| Formula | Symmetry | Case | Theory | Result |
|---|---|---|---|---|
| Sr$_6$AgPt | R$\bar{3}$ | - | r²SCAN | lattice constant a 7.585 Å; lattice constant c 21.80 Å; density 3.801 g/cm³; mean distance to the nearest neighbour 3.024 Å |
| Fe$_3$AlInSi$_3$ | P$\bar{1}$ | biaxially strained by +2% in the (001) plane | HSE | lattice constant a 4.658 Å; lattice constant b 6.541 Å; lattice constant c 7.584 Å; density 6.314 g/cm³; mean distance to the nearest neighbour 2.312 Å; shortest distance from Fe to its first shell of neighbours 2.227 Å |
| Cu$_2$HfS$_2$Se | C2/m | - | GGA-PBEsol | lattice constant a 18.59 Å; lattice constant b 3.746 Å; lattice constant c 6.694 Å; density 6.448 g/cm³; mean distance to the nearest neighbour 2.327 Å; β of the conventional cell 97.43 ° |
| Co$_3$Pt$_4$Cu$_5$ | P3m1 | uniaxial strain ∥ [11$\bar{2}$0]: +0.75% | GGA-PBEsol | lattice constant a 2.636 Å; lattice constant c 25.24 Å; density 13.87 g/cm³; mean distance to the nearest neighbour 2.518 Å; shortest distance from Co to its first shell of neighbours 2.381 Å; longest distance from Co to its first shell of neighbours 2.656 Å |
| AgPtCuAl$_5$ | P4mm | uniaxial strain ∥ [001]: -0.75% | r²SCAN | lattice constant a 2.835 Å; lattice constant c 14.88 Å; density 6.962 g/cm³; mean distance to the nearest neighbour 2.670 Å; shortest distance from Pt to its first shell of neighbours 2.642 Å; longest distance from Pt to its first shell of neighbours 2.835 Å |
| WMo$_2$Se$_2$Te$_4$ | P$\bar{6}$m2 | - | r2SCAN+rVV10 | lattice constant a 3.456 Å; lattice constant c 21.54 Å; density 7.781 g/cm³; mean distance to the nearest neighbour 2.661 Å |
| MgFeF6 | R-3 | - | r²SCAN | lattice constant a 4.979 Å; lattice constant c 13.22 Å; density 3.409 g/cm³; mean distance to the nearest neighbour 1.854 Å |
| MnNiZn$_6$ | I4/mmm | at 6 GPa | r²SCAN | lattice constant a 5.292 Å; lattice constant c 7.204 Å; density 8.327 g/cm³; mean distance to the nearest neighbour 2.597 Å; shortest distance from Zn to its first shell of neighbours 2.597 Å; longest distance from Zn to its first shell of neighbours 2.646 Å |